{"formula": "K2Ag2TiSe4", "sg": "C222, no. 21", "xc": "DFT (PBEsol)", "formation energy per atom [eV/atom]": -0.90}
{"formula": "Cd3MgO", "sg": "Pm-3m, no. 221", "xc": "DFT (r2SCAN)", "formation energy per atom [eV/atom]": -0.14}
{"formula": "AgCo3Al4", "sg": "P4/mmm, no. 123", "xc": "DFT (r2SCAN)", "formation energy per atom [eV/atom]": -0.42}
{"formula": "MgCd2Sn2Te5", "sg": "R-3m, no. 166", "xc": "hybrid DFT (HSE06)", "formation energy per atom [eV/atom]": -0.45}
{"formula": "PuSi", "sg": "Pm-3m, no. 221", "xc": "GAM", "formation energy per atom [eV/atom]": -0.15}
{"formula": "B2 TiAl", "sg": "Pm-3m", "xc": "MACE-MPA-0 (machine-learned potential)", "formation energy per atom [eV/atom]": -0.27, "observed": "TiAl (L10 (γ), P4/mmm): formation enthalpy = -75.3 kJ/mol, or -0.39 eV/atom (298 K)"}
{"formula": "WPtS2Se2", "sg": "Cm, no. 8", "xc": "HSE06+D3(BJ)", "remark": "doubtful: it includes the strain energy of another functional's geometry", "formation energy per atom [eV/atom]": -0.30}
{"formula": "MnCoPtAu6", "sg": "Cm, no. 8", "xc": "r2SCAN+rVV10", "remark": "doubtful: it includes the strain energy of another functional's geometry", "formation energy per atom [eV/atom]": -0.08}
{"formula": "Fe2Co2Cu5Au3", "sg": "Cm, no. 8", "xc": "hybrid DFT (HSE06)", "remark": "doubtful: it includes the strain energy of another functional's geometry", "formation energy per atom [eV/atom]": 0.06}
{"formula": "double perovskite Ba2LuRuO6", "case": "starting from the Fm-3m structure", "xc": "hybrid DFT (HSE06)", "formation energy per atom [eV/atom]": -2.60}
{"formula": "La2ScLuO6", "sg": "Pm, no. 6", "xc": "MACE-MPA-0 (machine-learned potential)", "formation energy per atom [eV/atom]": -3.64}
{"formula": "Co5Ni3Cu2", "sg": "Amm2, no. 38", "xc": "optPBE-vdW", "remark": "doubtful: it includes the strain energy of another functional's geometry", "formation energy per atom [eV/atom]": 0.09}
{"formula": "Bi3TeS2", "sg": "P-3m1", "xc": "rev-vdW-DF2", "formation energy per atom [eV/atom]": -0.31}
{"formula": "LaInZnTeSe2", "sg": "Pm", "xc": "DFT (r2SCAN)", "formation energy per atom [eV/atom]": -1.16}
{"formula": "Hf2Ta6SiGe3", "sg": "C2, no. 5", "xc": "DFT (PBEsol)", "formation energy per atom [eV/atom]": -0.48}
{"formula": "RbKAuP", "sg": "P21/m, no. 11", "xc": "LAK", "remark": "doubtful: it includes the strain energy of another functional's geometry", "formation energy per atom [eV/atom]": -0.63}
{"formula": "Ti2MoCu", "sg": "Fm-3m, no. 225", "xc": "WC", "remark": "doubtful: it includes the strain energy of another functional's geometry", "formation energy per atom [eV/atom]": -0.12}
{"formula": "Ba2Au2STeF2", "sg": "P4mm", "xc": "DFT-LDA", "remark": "doubtful: it includes the strain energy of another functional's geometry", "formation energy per atom [eV/atom]": -2.07}
{"formula": "CsMnFeCl6", "sg": "P-31m", "xc": "DFT (r2SCAN)", "remark": "doubtful: the run may have ended in a false, metastable or unconverged electronic or spin state", "formation energy per atom [eV/atom]": -1.54}
{"formula": "Sr4PbSe5", "sg": "I4/mmm, no. 139", "xc": "DFT (PBEsol)", "formation energy per atom [eV/atom]": -1.76}
{"formula": "Co10CuPd", "sg": "P-6m2", "xc": "DFT (PBEsol)", "formation energy per atom [eV/atom]": 0.07}
{"formula": "VAg8", "sg": "I4/mmm, no. 139", "case": "ferromagnetic configuration", "xc": "BEEF-vdW", "formation energy per atom [eV/atom]": 0.15}
{"formula": "HfZnGa2", "sg": "P4/mmm", "xc": "MS-PBEl", "formation energy per atom [eV/atom]": -0.44}
{"formula": "VSi3C4", "sg": "R3m, no. 160", "xc": "DFT (r2SCAN)", "formation energy per atom [eV/atom]": -0.20}
{"formula": "CsHgInF6", "sg": "P312, no. 149", "xc": "OFR2", "formation energy per atom [eV/atom]": -2.23}
{"formula": "NpCl3", "sg": "P63/m, no. 176", "xc": "PET-OMat-S+D3(BJ) (machine-learned potential)", "formation energy per atom [eV/atom]": -1.97, "observed": "formation enthalpy = -904 kJ/mol (hexagonal, 298 K)"}
{"formula": "LaCu6As2", "sg": "P4/mmm", "xc": "hybrid DFT (HSE06)", "remark": "doubtful: it includes the strain energy of another functional's geometry", "formation energy per atom [eV/atom]": -0.42}
{"formula": "Mg2SiO4", "sg": "I-42d, no. 122", "xc": "DFT-LDA", "remark": "doubtful: it includes the strain energy of another functional's geometry", "formation energy per atom [eV/atom]": -3.07, "observed": "Mg2SiO4 (Pnma): formation enthalpy = -2174 kJ/mol (298 K)"}
{"formula": "PtZn7Ag", "sg": "Fmm2, no. 42", "xc": "MACE-MPA-0 (machine-learned potential)", "formation energy per atom [eV/atom]": -0.16}
{"formula": "Sn3Zn4S3Se4", "sg": "R3m, no. 160", "xc": "DFT (r2SCAN)", "remark": "doubtful: it includes the strain energy of another functional's geometry", "formation energy per atom [eV/atom]": -0.50}
{"formula": "LuSc3Ru6Ni2", "sg": "R3m", "xc": "DFT (r2SCAN)", "formation energy per atom [eV/atom]": -0.43}
{"formula": "Ag2SnSSe2", "sg": "Cmc21, no. 36", "xc": "DFT (PBEsol)", "formation energy per atom [eV/atom]": -0.20}